DFT results

Calculations on neutral V_{Ta} (14-fold site) in a sheet of Ta2Se (54-atom cell) with r²SCAN (remark: doubtful) yield a vacuum work function of 3.8 eV. With HSE06, we obtain for neutral V_{Zr} (site 2 of 3) in Zr3Ta2WC6 (space group P1) (36-atom cell) a DOS within ~0.4 eV of EF of 0.201 states/eV per atom. With HSE12s+SOC, we obtain for a slab cut parallel to the (001) plane of LaIr4Ge6 (about 9 Å thick (on the ordered crystal's own axes)) (remark: doubtful: this k-mesh is coarse for a metal) a vacuum work function of 4.8 eV. With GGA-PBEsol, we obtain for Cd2HgS2Te (space group I-4m2) a bulk elastic modulus of 53 GPa. With r²SCAN+rVV10, we obtain for Pd_{Ir} in LiSr3IrO6 (space group R-3c) (1 in 4) a ΔE_sub of 0.9 eV. Calculations on a neutral Rh-on-Zn antisite in Sr2Rh3Zn (space group R-3m) (24-atom cell, from the pure elements) with r²SCAN yield a defect formation energy of 0.2 eV. Calculations on a sheet of PtSSe (space group Pm) (1 layer) with r²SCAN+SOC (remark: doubtful: it includes the strain energy of another functional's geometry) yield a heat of formation of -0.4 eV/atom. Calculations on In2Ga2S3Se (space group Cm) with PBEsol+D3+SOC yield a reciprocal of the direction-averaged inverse hole effective mass of 0.294 m₀. Calculations on CdZn4S3Te2 (010) (space group Imm2) (8.1 Å film) with HISS+SOC yield a calculated energy gap of 2.1 eV. Calculations on ScAg8Zn2 (space group C2/m) with LDA yield a DOS within ~0.4 eV of EF of 0.303 states/eV per atom. With r²SCAN, we obtain for InGaP2 (space group Cm) a static dielectric constant ε0 of 12. Calculations on CePd2Si2 (space group I4/mmm) with GGA-PBEsol (remark: doubtful) yield a DOS within ~0.2 eV of EF of 1.248 states/eV per atom. Calculations on a 2D form of NbPtS2Te2 with r²SCAN (remark: doubtful) yield a vacuum work function of 4.6 eV. With SevenNet-l3i5 (machine-learned potential), we obtain for Cu2Bi2HfO4SeS (space group Cmcm) an average volume per atom of 15 Å3/atom. Calculations on Ga6Ge5 (space group R-3c) with r²SCAN yield a lattice parameter along the a axis of 11.50 angstrom and a c-axis lattice parameter of 11.60 angstrom. With HSEsol, we obtain for a neutral Cs vacancy in CsCrTe2 (space group R3m) (28-atom cell) (remark: doubtful: the moment doesn't fit the electron count, so bands are partly filled on this k-mesh) a calculated largest gap near EF of 0.744 eV, a calculated HOMO-LUMO energy gap ΔEHL of 0.000 eV, a net spin magnetic moment per cell of 20.55 Bohr magnetons and a largest local spin magnetic moment μ_spin of 3.452 Bohr magnetons. With optB88-vdW, we obtain for Zr2Nb (100) (space group P4/nmm) (8.3 Å film) a vacuum work function of 3.5 eV. With r²SCAN, we obtain for CaPtP (110) (space group Pmc21) (7.7 Å film) a conduction band minimum below the vacuum level of 3.3 eV. Calculations on PtNiF2 (11-20) (space group R-3m) (4.2 Å film) with HSE12 (remark: doubtful: a missing or small moment may come from starting with too little spin, or none) yield a total magnetic moment per atom of 0.5 μ_B/atom. With r²SCAN+SOC, we obtain for Pd_{Cu} in CuAuSn (space group I4/mmm) (1 in 10) a DOS within ~0.4 eV of EF of 0.303 states/eV per atom. With GGA-PBEsol, we obtain for neutral V_{N} in Ti4AuInN2 (space group P-6m2) (32-atom cell, from the pure elements) a defect formation energy of 4.8 eV. With MS-B86bl, we obtain for Cs3RbNa2As2 (space group P3m1) (remark: doubtful: it includes the strain energy of another functional's geometry) a heat of formation of -0.3 eV/atom. With GGA-PBEsol, we obtain for neutral Rh_{Al} (site 1 of 2) in RhNiAl2 (space group P4/mmm) (24-atom cell) (remark: doubtful: the average over energy may be far from the value at the Fermi level itself, and can even change the other way) a DOS within ~0.4 eV of EF of 0.515 states/eV per atom. With HSE06, we obtain for the (100) surface of Rb2MgHF3 (space group Immm) (6.1 Å film) an E_surf of 0.3 J/m^2.